compound	symmetry	case	functional	remark	result	experiment
A7 phosphorus	#166	(0001) plane strained biaxially by -3%, remaining dimensions unchanged	r2SCAN+D3(BJ)	-	589 nm reflectivity 61.92 %; n(589 nm) 4.831; extinction coefficient k at 589 nm 4.092; n(193 nm) 1.527; extinction coefficient k at 193 nm 3.397	unstrained P (white (yellow), I-43m): refractive index 2.144
H$_2$Ca$_2$O$_3$	#164	+1.6% uniaxial deformation along [11$\bar{2}$0], cell otherwise fixed	HSE06+BSE	-	589 nm reflectivity 8.738 %; n(589 nm) 1.839	-
Al$_2$NP	#160	(10$\bar{1}$0) plane strained biaxially by +1.6%, remaining dimensions unchanged	r2SCAN+D3(BJ)	-	589 nm reflectivity 22.54 %; n(589 nm) 2.806; extinction coefficient k at 589 nm 0.070; n(193 nm) 2.342; extinction coefficient k at 193 nm 2.550	-
Ti4SiC2N3	R3m	-	GGA-PBEsol	-	589 nm reflectivity 32.91 %; n(589 nm) 2.256; extinction coefficient k at 589 nm 1.688; n(193 nm) 2.329; extinction coefficient k at 193 nm 1.879	-
Na$_2$PbSiSe$_4$	#121	-	HSE	doubtful: two programs disagree under PBEsol	589 nm reflectivity 22.41 %; extinction coefficient k at 589 nm 0.001	-
Ge$_2$SiN$_4$	#122	-1% [001] uniaxial strain	G0W0+BSE	-	589 nm reflectivity 14.42 %; n(589 nm) 2.224	-
Cd$_2$Sn$_2$STe$_3$	#99	-	LAK	-	589 nm reflectivity 43.43 %; n(193 nm) 1.211; extinction coefficient k at 193 nm 1.852	-
IrRh$_2$Pt$_{12}$	#87	P = 5 GPa	GGA-PBEsol	-	589 nm reflectivity 78.36 %; n(589 nm) 2.088; extinction coefficient k at 589 nm 5.390; n(193 nm) 1.140; extinction coefficient k at 193 nm 1.389	-
In$_2$AlP$_3$	#12	(001) plane strained biaxially by +2.25%, remaining dimensions unchanged	GGA-PBEsol	-	589 nm reflectivity 57.82 %; n(589 nm) 4.184; extinction coefficient k at 589 nm 3.578; n(193 nm) 0.844; extinction coefficient k at 193 nm 2.490	-
Nb$_3$Ru	#223	-	TASK	-	589 nm reflectivity 64.59 %; n(589 nm) 4.272; extinction coefficient k at 589 nm 4.524; n(193 nm) 1.393; extinction coefficient k at 193 nm 2.869	-
tungsten dioxide	#60	lattice parameters set to SnO$_2$ values	r²SCAN	-	589 nm reflectivity 44.12 %; n(589 nm) 3.083; extinction coefficient k at 589 nm 2.324; n(193 nm) 1.870; extinction coefficient k at 193 nm 1.042	-
TiAg$_5$	#123	-	r²SCAN	-	589 nm reflectivity 64.54 %; n(589 nm) 1.798; extinction coefficient k at 589 nm 3.528; n(193 nm) 1.082; extinction coefficient k at 193 nm 1.563	-
SiSn	#221	-	r²SCAN	-	589 nm reflectivity 92.25 %; n(589 nm) 1.212; extinction coefficient k at 589 nm 7.596; n(193 nm) 0.248; extinction coefficient k at 193 nm 2.373	-
CaZn$_2$As$_2$	#129	lattice parameters set to CaCu$_2$As$_2$ values	GGA-PBEsol	-	589 nm reflectivity 58.86 %; n(589 nm) 2.115; n(193 nm) 1.080; extinction coefficient k at 193 nm 2.279	-
Ta$_3$Ir$_2$PdGaAl$_2$	#38	-	r²SCAN	-	589 nm reflectivity 52.56 %; n(589 nm) 4.002; extinction coefficient k at 589 nm 2.954; n(193 nm) 1.629; extinction coefficient k at 193 nm 2.586	-
In$_4$NAs$_3$	#25	-	r²SCAN	-	589 nm reflectivity 33.18 %; n(589 nm) 3.416; extinction coefficient k at 589 nm 0.973; n(193 nm) 1.543; extinction coefficient k at 193 nm 2.329	-
AgCu$_2$S$_2$O$_{10}$	#12	-2% [010] uniaxial strain	GGA-PBEsol	-	589 nm reflectivity 11.22 %; n(589 nm) 1.030; extinction coefficient k at 589 nm 0.721; n(193 nm) 2.064; extinction coefficient k at 193 nm 0.208	-
Sc4AlInSi4	P4/m	+6.75% shear strain between [110] and [001]	mBEEF	-	589 nm reflectivity 51.75 %; n(589 nm) 3.800; extinction coefficient k at 589 nm 2.909; n(193 nm) 1.583; extinction coefficient k at 193 nm 2.399	-
AgAuS$_2$	#12	-	r2SCAN-L	-	589 nm reflectivity 45.57 %; n(589 nm) 2.754; extinction coefficient k at 589 nm 2.479; n(193 nm) 1.685; extinction coefficient k at 193 nm 2.016	-
Y$_6$OsO$_{12}$	#148	-	GGA-PBEsol	-	589 nm reflectivity 21.95 %; n(589 nm) 2.643; extinction coefficient k at 589 nm 0.522; n(193 nm) 2.690; extinction coefficient k at 193 nm 1.059	-
Hf$_2$ZrSiSe$_8$	#111	-	GAM	-	589 nm reflectivity 37.05 %; n(589 nm) 3.469; extinction coefficient k at 589 nm 1.439; n(193 nm) 1.434; extinction coefficient k at 193 nm 1.888	-
TiPdGe	#62	(100) plane strained biaxially by -1.5%, remaining dimensions unchanged	r²SCAN	-	589 nm reflectivity 55.49 %; n(589 nm) 3.331; extinction coefficient k at 589 nm 3.343; n(193 nm) 1.659; extinction coefficient k at 193 nm 1.965	-
Ni$_3$CuAl$_4$	#47	lattice parameters set to Pt$_3$CuAl$_4$ values	r²SCAN	-	589 nm reflectivity 56.23 %; n(589 nm) 2.645; extinction coefficient k at 589 nm 3.300; n(193 nm) 1.129; extinction coefficient k at 193 nm 2.275	-
SbAlPAs	Cm	-	r²SCAN	-	589 nm reflectivity 47.66 %; n(589 nm) 4.271; extinction coefficient k at 589 nm 2.203; n(193 nm) 1.174; extinction coefficient k at 193 nm 2.416	-
CoCrCl$_6$	#148	-	r²SCAN	-	589 nm reflectivity 20.16 %; n(589 nm) 2.491; extinction coefficient k at 589 nm 0.541; n(193 nm) 1.274; extinction coefficient k at 193 nm 0.436	-
HfZrNb2Ga2	I4mm	-	GGA-PBEsol	-	589 nm reflectivity 51.24 %; n(589 nm) 3.114; extinction coefficient k at 589 nm 2.936; n(193 nm) 1.872; extinction coefficient k at 193 nm 2.225	-
WNi3	P63/mmc	+3.6% biaxial strain in the (11-20) plane, other dimensions held	r²SCAN	-	589 nm reflectivity 67.60 %; n(589 nm) 4.421; extinction coefficient k at 589 nm 5.019; n(193 nm) 1.016; extinction coefficient k at 193 nm 2.094	-
AsF3	Ama2	-	GW (G₀W₀@r2SCAN)	doubtful: the result may owe much to the strain of another method's geometry	589 nm reflectivity 3.472 %; n(589 nm) 1.458; n(193 nm) 1.569; extinction coefficient k at 193 nm 0.000	-
Ca2IrO4	Cmce	at 8 GPa	GGA-PBEsol	doubtful: two programs disagree under PBEsol	589 nm reflectivity 16.96 %; n(589 nm) 2.400	-
HfZr2TiN2	Amm2	-	GGA-PBEsol	-	589 nm reflectivity 48.67 %; n(589 nm) 3.203; extinction coefficient k at 589 nm 2.701; n(193 nm) 1.881; extinction coefficient k at 193 nm 2.002	-
Nb$_3$CrC$_2$N$_2$	#156	lattice parameters set to Nb$_3$MoC$_2$N$_2$ values	GGA-PBEsol	-	589 nm reflectivity 49.06 %; n(589 nm) 3.668; extinction coefficient k at 589 nm 2.648; n(193 nm) 1.932; extinction coefficient k at 193 nm 2.283	-
C$_2$H$_3$HgClN	#11	-	r2SCAN+D3(BJ)	-	589 nm reflectivity 8.017 %; n(589 nm) 1.782; extinction coefficient k at 589 nm 0.100; n(193 nm) 1.846; extinction coefficient k at 193 nm 1.030	-